compound; symmetry; case; theory; remark; result
Lu2SbTe; R3m; on the lattice of Y2SbTe; rSCAN; -; "DOS within ~0.2 eV of E_F 0.574 states/eV per atom; mean magnitude of the group velocity on the Fermi surface 3.652 10⁵ m/s"
IrGaAl₂; Cmcm; -; DFT-PBEsol; -; "DOS within ~0.2 eV of E_F 0.264 states/eV per atom; shear modulus (VRH average) 73.83 GPa; VRH Young's modulus 188.2 GPa; ν (Hill average) 0.275; longitudinal sound speed in the polycrystalline material 5.240 km s⁻¹; S-wave velocity of the polycrystalline material 2.921 km s⁻¹"
Si5C; I-4m2; -; DFT (LDA); -; DOS within ~0.2 eV of E_F 0.053 states/eV per atom
A15 Ta₃Sn; -; -1.5% uniaxial strain along [111], other dimensions held; r2SCAN-L; -; "DOS within ~0.2 eV of E_F 1.147 states/eV per atom; E_strained − E_unstrained 2.775 meV per atom; uniaxial stress (+ tensile, − compressive) -2.770 GPa"
Nb₃Pd; Cmmm; -; DFT (LDA); doubtful; DOS within ~0.2 eV of E_F 0.816 states/eV per atom
Zr₃V₂Zn; P4/mmm; -; hybrid DFT (HSE06); "not the ground state; doubtful: it relaxed to a cell whose proportions differ from the given one's by over 8%"; "DOS within ~0.2 eV of E_F 0.692 states/eV per atom; shear modulus (VRH average) 44.98 GPa; VRH Young's modulus 119.1 GPa; elastic constant C11 174.2 GPa; elastic constant C12 99.96 GPa; elastic constant C13 74.33 GPa"
Y₂ScZn; P4mm; -; OFR2; -; "DOS within ~0.2 eV of E_F 1.175 states/eV per atom; mean magnitude of the group velocity on the Fermi surface 2.049 10⁵ m/s"
InCrO₂; R3̄m; +0.5% biaxial strain in the (11-20) plane; DFT-PBEsol; -; "DOS within ~0.2 eV of E_F 0.344 states/eV per atom; mean magnitude of the group velocity on the Fermi surface 2.516 10⁵ m/s; spin polarization P close to the Fermi level 66.62 %; maximum site-projected spin moment 2.463 μB; E_strained − E_unstrained 0.541 meV per atom; mean in-plane stress (negative in compression) 1.331 GPa"
Pt2Cu3Al3; P-62m; on the lattice of Ni2Cu3Al3; optB88-vdW; -; DOS within ~0.2 eV of E_F 0.255 states/eV per atom
Al4NAs3; Amm2; +2% biaxial strain in the (010) plane; r2SCAN+rVV10; doubtful: the average over energy may be far from the value at the Fermi level itself, and can even change the other way; DOS within ~0.2 eV of E_F 0.084 states/eV per atom
ScRhAu2; P4/mmm; +3% uniaxial strain along [110], other dimensions held; DFT-PBEsol; -; "DOS within ~0.2 eV of E_F 0.138 states/eV per atom; E_strained − E_unstrained 9.628 meV per atom; uniaxial stress (+ tensile, − compressive) 6.118 GPa"
V₂TaNbN₄; P3m1; -; DFT (r2SCAN); -; DOS within ~0.2 eV of E_F 0.566 states/eV per atom
Ta2NbAsP2; Amm2; -; hybrid DFT (HSE06); -; "DOS within ~0.2 eV of E_F 0.132 states/eV per atom; shear modulus (VRH average) 132.2 GPa; VRH Young's modulus 326.5 GPa; ν (Hill average) 0.235; longitudinal sound speed in the polycrystalline material 6.138 km s⁻¹; S-wave velocity of the polycrystalline material 3.614 km s⁻¹"
RuRhGa₂; P4/mmm; on the lattice of RuRhAl2; hybrid DFT (HSE06); -; "DOS within ~0.2 eV of E_F 0.194 states/eV per atom; mean magnitude of the group velocity on the Fermi surface 10.90 10⁵ m/s"
Mg2Ir2P; P4/mbm; -; vdW-DF-cx; -; DOS within ~0.2 eV of E_F 0.550 states/eV per atom
TiNbAgAl₅; P4/mmm; -; hybrid DFT (HSE06); -; DOS within ~0.2 eV of E_F 0.505 states/eV per atom
CaTi₂Pt₂; I4/mmm; -; LDA (VWN); -; DOS within ~0.2 eV of E_F 0.639 states/eV per atom
IrRhAl2; Cmme; -; hybrid DFT (HSE06); -; DOS within ~0.2 eV of E_F 0.367 states/eV per atom
Li₅AgCu₄; Cmmm; -2.25% uniaxial strain along [100], other dimensions held; mBEEF; -; DOS within ~0.2 eV of E_F 0.294 states/eV per atom
Al₃BN₃Sb; P3m1; -; OFR2; -; DOS within ~0.2 eV of E_F 0.126 states/eV per atom
NiPtCuAl; Pmmm; on the lattice of AgPtCuAl; hybrid DFT (HSE06); -; "DOS within ~0.2 eV of E_F 0.294 states/eV per atom; spin polarization P close to the Fermi level -4.39 %; maximum site-projected spin moment 0.927 μB"
Cu₄As; I4/m; -; SOGGA; -; DOS within ~0.2 eV of E_F 0.295 states/eV per atom
Mo₂CuRh; P4/mmm; -; MS2; -; "DOS within ~0.2 eV of E_F 0.994 states/eV per atom; mean magnitude of the group velocity on the Fermi surface 3.530 10⁵ m/s"
SnSi₂; Imma; at 2 GPa; optB86b-vdW; -; DOS within ~0.2 eV of E_F 0.119 states/eV per atom